Computed values

rhombohedral Hf5Si2N3 (space group R-3m)
functional: r²SCAN
DOS near E_F (about ±0.2 eV): 0.295 states/eV per atom

tetragonal ZrCoNi2Al4 (space group P4/mmm), same cell size and shape as TiCoNi2Al4
functional: GGA-PBEsol
DOS near E_F (about ±0.2 eV): 0.481 states/eV per atom

Ge2Si (space group I4/mmm), started as MoSi2 type
functional: HSE
DOS near E_F (about ±0.2 eV): 0.376 states/eV per atom
avg. Fermi velocity v_F: 12.15 10⁵ m/s

tetragonal Sr5Ca (space group P4/mmm)
functional: GGA-PBEsol
DOS near E_F (about ±0.2 eV): 1.201 states/eV per atom
polycrystalline shear modulus in the Voigt-Reuss-Hill approximation: 6.51 GPa
polycrystalline Young's modulus (Hill): 16.72 GPa
single-crystal elastic constant C11: 14.64 GPa
single-crystal elastic constant C12: 11.70 GPa
single-crystal elastic constant C13: 11.95 GPa

Sr2CdGeN (space group P21/m)
functional: r2SCAN+D3(BJ)
DOS near E_F (about ±0.2 eV): 0.451 states/eV per atom

tetragonal Ca2Au4GaGe3 (space group P-4m2), uniaxial strain ∥ [001]: +0.5%
functional: r2SCAN-L
DOS near E_F (about ±0.2 eV): 0.414 states/eV per atom

Ca2Pd2Zn (space group Immm), +5.4% shear strain between [010] and [100]
functional: AM05
DOS near E_F (about ±0.2 eV): 0.412 states/eV per atom

FeI4 (space group I-42m)
functional: rVV10
DOS near E_F (about ±0.2 eV): 0.732 states/eV per atom
degree of spin polarisation around E_F: 93.10 %
largest single-site spin moment (m_max): 3.230 μB

cubic IrPt (space group Pm-3m)
functional: MS-B86bl
DOS near E_F (about ±0.2 eV): 1.441 states/eV per atom
avg. Fermi velocity v_F: 3.693 10⁵ m/s
ΔE relative to I41/amd: 366.8 meV per atom

tetragonal MgCo2B2 (space group I4/mmm)
functional: PBEsol+SOC
DOS near E_F (about ±0.2 eV): 0.286 states/eV per atom

monoclinic CoGe
functional: r2SCAN+rVV10
DOS near E_F (about ±0.2 eV): 0.504 states/eV per atom

tetragonal TaCoAl5 (space group P4/mmm), same cell size and shape as HfCoAl5
functional: r²SCAN
DOS near E_F (about ±0.2 eV): 0.464 states/eV per atom